First-principles data

## Na2Te (space group Fm-3m), neutral Na interstitial, 24-atom cell
DFT (PBE) results
remark: doubtful
total spin magnetic moment of the cell: 0.000 Bohr magnetons
max. atomic spin moment ms: 0.000 Bohr magnetons

## cotunnite-type CaH2 (space group Pnma), Sc substituting for Ca, 1 in 8
optB86b-vdW results
remark: doubtful
total spin magnetic moment of the cell: 0.245 Bohr magnetons
max. atomic spin moment ms: 0.075 Bohr magnetons

## K3TaO8 (space group I-42m), neutral K vacancy (4-fold site), 24-atom cell
DFT-LDA results
total spin magnetic moment of the cell: 1 Bohr magnetons
max. atomic spin moment ms: 0.072 Bohr magnetons

## calcite-type GaBO3 (space group R-3c), Zn substituting for B, 1 in 8
r2SCAN meta-GGA results
total spin magnetic moment of the cell: 1 Bohr magnetons
max. atomic spin moment ms: 0.190 Bohr magnetons

## Ge₅Si₉ (space group Imm2, No. 44), phosphorus atom occupying a silicon lattice site (P(Si)) (site 5 of 9), doped with 5.56% phosphorus
revTPSS results
remark: doubtful
total spin magnetic moment of the cell: 0.063 Bohr magnetons
max. atomic spin moment ms: 0.005 Bohr magnetons

## dicesium tin hexaiodide (space group Fm-3m, No. 225), neutral tin-site vacancy (V(Sn)), calculated in a cell of 36 atoms
DFT (PBE) results
total spin magnetic moment of the cell: 4 Bohr magnetons
max. atomic spin moment ms: 0.532 Bohr magnetons

## ordered CdS₀.₈₇₅Se₀.₁₂₅ (space group Cmmm, No. 65), phosphorus atom occupying a sulfur lattice site (P(S)) (site 2 of 3), doped with 7.14% phosphorus
DFT (PBEsol) results
remark: doubtful: the moment doesn't fit the electron count, so bands are partly filled on this k-mesh
total spin magnetic moment of the cell: 0.553 Bohr magnetons
max. atomic spin moment ms: 0.102 Bohr magnetons

## VTeSe, tantalum atom occupying a vanadium lattice site (Ta(V)) in a sheet, doped with 25% tantalum
HSE06 hybrid DFT results
total spin magnetic moment of the cell: 4 Bohr magnetons
max. atomic spin moment ms: 1.440 Bohr magnetons

## thortveitite-type magnesium diarsenate, neutral native oxygen interstitial (Oᵢ), calculated in a cell of 33 atoms
DFT (PBE) results
total spin magnetic moment of the cell: 2 Bohr magnetons
max. atomic spin moment ms: 1.019 Bohr magnetons

## MgCu2O4 (space group C2/c), neutral Mg vacancy, 28-atom cell
PBEsol+D3(BJ) results
total spin magnetic moment of the cell: 1.998 Bohr magnetons
max. atomic spin moment ms: 0.168 Bohr magnetons

## LaAgF₄ (space group R-3m, No. 166), neutral lanthanum-site vacancy (V(La)), calculated in a cell of 24 atoms
DFT (PBEsol) results
remark: doubtful
total spin magnetic moment of the cell: 0.479 Bohr magnetons
max. atomic spin moment ms: 0.294 Bohr magnetons

## ordered W₀.₅Mo₀.₅S₁.₅Se₀.₅ (space group P3m1, No. 156), neutral tungsten-site vacancy (V(W)) (site 1 of 2), calculated in a cell of 36 atoms
DFT-LDA results
total spin magnetic moment of the cell: 0.001 Bohr magnetons
max. atomic spin moment ms: 0.000 Bohr magnetons

## rhenium nitride tetrachloride (space group I4, No. 79), neutral chlorine-site vacancy (V(Cl)), calculated in a cell of 24 atoms
r2SCAN meta-GGA results
total spin magnetic moment of the cell: 1 Bohr magnetons
max. atomic spin moment ms: 0.374 Bohr magnetons

## ordered Hf₀.₅Zr₀.₅O₂ (space group P-4m2, No. 115), neutral zirconium-site vacancy (V(Zr)), calculated in a cell of 24 atoms
DFT (PBE) results
total spin magnetic moment of the cell: 4 Bohr magnetons
max. atomic spin moment ms: 0.574 Bohr magnetons

## ilmenite-type MnNiO₃, neutral nickel-site vacancy (V(Ni)), calculated in a cell of 40 atoms
DFT (PBEsol) results
total spin magnetic moment of the cell: 8.019 Bohr magnetons
max. atomic spin moment ms: 2.428 Bohr magnetons

## rock salt lead monoselenide, neutral selenium-site vacancy (V(Se)), calculated in a cell of 32 atoms
WC results
remark: doubtful: the moment doesn't fit the electron count, so bands are partly filled on this k-mesh
total spin magnetic moment of the cell: 0.741 Bohr magnetons
max. atomic spin moment ms: 0.088 Bohr magnetons